Simulation summary

When a (10-10) slab of hexagonal Co5Mo in P-62m (11.3 Å film) is calculated with HSEsol, the density of states N(E) averaged over approximately EF ± 0.2 eV is 0.370 states/eV per atom, the spin polarization near the Fermi level is 7.82 % and the maximum local spin moment is 2.084 μ_B.

When orthorhombic Pd3PtW2 in Pmm2 is calculated with PBEsol, the K0 is 284 GPa.

We ran HSE12s on the Fe_V defect in tetragonal V2CsS2O in P4/mmm (1 in 8) and found that its net spin magnetic moment per cell is 0.993 μ_B and its maximum local spin moment is 3.521 μ_B.

When the neutral Cu_As defect in orthorhombic Cu3AsSe4 in Pmn2_1 (32-atom cell) is calculated with LDA, the density of states N(E) averaged over approximately EF ± 0.4 eV is 0.508 states/eV per atom.

When orthorhombic Sn7Y3 in Cmmm is calculated with r2SCAN, the unit-cell edge length a is 4.381 angstrom, the cell length b is 26.83 angstrom and the c lattice constant is 4.434 angstrom.

When a (010) slab of monoclinic Ga2NP in Cm (7.0 Å film) is calculated with HSE06, the calculated minimum direct band gap is 1.570 eV.

When a (110) slab of cubic BiPdCa in F-43m (4.7 Å film) is calculated with optB88-vdW, the workfunction is 3.4 eV.

We ran r2SCAN on the Li_Cu defect in trigonal SnCuHf in P31m (1 in 9) and found that its unit-cell edge length a is 6.472 angstrom, its c lattice constant is 4.568 angstrom, its average of the 8 shortest interatomic distances from the doping site is 2.718 angstrom and its atomic volume change ΔΩ/Ω0 is 0.281 %.

When In5Ga3Se5S3 in Cm is calculated with PET-OMat-S+D3(BJ) (machine-learned potential), the G_VRH is 15.52 GPa, the modulus of elasticity (Hill average) is 39.57 GPa and the polycrystalline Poisson's ratio ν (Hill average) is 0.275.

We ran rev-vdW-DF2 on monoclinic SbVS4 in P2/m and found that its density of states N(E) averaged over approximately EF ± 0.2 eV is 0.397 states/eV per atom.

When a (110) slab of tetragonal Co2Mo2W in I4mm (4.4 Å film) is calculated with PBEsol, the surface formation energy is 2.7 J/m^2.

We ran r2SCAN on a (100) slab of tetragonal MnScSi in P4/nmm (7.5 Å film) and found that its density of states N(E) averaged over approximately EF ± 0.2 eV is 0.605 states/eV per atom, its spin polarization near the Fermi level is 17.02 % and its maximum local spin moment is 3.364 μ_B.

We ran MVS on a (001) film of Sc2GaSn3 (about 8 Å thick (on the ordered crystal's own axes)) and found that its workfunction is 4.2 eV.

We ran HSE06 on tetragonal RuMnNbTi in P4mm (remark: doubtful: it includes the strain energy of another functional's geometry) and found that its formation energy per atom is -0.2 eV per atom.

We ran r2SCAN+SOC on the neutral Zn_Ti defect (site 2 of 5) in tetragonal Ga3ZnTi12 in P4/mmm (32-atom cell) and found that its density of states N(E) averaged over approximately EF ± 0.4 eV is 1.016 states/eV per atom.

We ran r2SCAN on a neutral Pt vacancy (next to 1 Ni, 8 Pt and 3 Zn) in Pt6NiZn2 in Fmmm (27-atom cell) and found that its density of states N(E) averaged over approximately EF ± 0.4 eV is 0.836 states/eV per atom.

When the (11-20) surface of InAlBP3 in P3m1 (7.4 Å film) is calculated with PET-OMAD-S (machine-learned potential), the surface formation energy is 0.5 J/m^2.

When CaZnSO in Pmm2 is calculated with optB88-vdW+U (remark: doubtful), the hole eff. mass (directional harmonic avg.) is 0.681 m_e.

We ran r2SCAN on the Co_Cu defect in tetragonal CZTSe (Cu2ZnSnSe4) in I-42m (1 in 8) and found that its unit-cell edge length a is 5.717 angstrom, its c lattice constant is 11.39 angstrom, its average of the 4 shortest interatomic distances from the doping site is 2.409 angstrom and its atomic volume change ΔΩ/Ω0 is 0.724 %.

We ran PBEsol on a (11-20) slab of trigonal Th2N2S in P-3m1 (8.0 Å film) and found that its VBM depth below vacuum is 3.7 eV.

We ran HSE06 on a (001) slab of tetragonal TaTi in P4/nmm (12.9 Å film) (remark: doubtful: it includes the strain energy of another functional's geometry) and found that its surface formation energy is 1.5 J/m^2.

When the Al_Ga defect in tetragonal GaIr5Mg2B2 in P4/mbm (1 in 4) is calculated with HSE06 (remark: doubtful: it includes the strain energy of another functional's geometry), the substitutional energy is -0.8 eV.

When Ta substituting for Zn in chalcopyrite ZnSnAs2 in I-42d (1 in 8) is calculated with PBEsol, the substitutional energy is 2.2 eV.

When the S_O defect in tetragonal silver metaborate (AgBO2) in I-42d (1 in 16) is calculated with optB88-vdW (remark: doubtful: it includes the strain energy of another functional's geometry), the substitutional energy is 2.1 eV.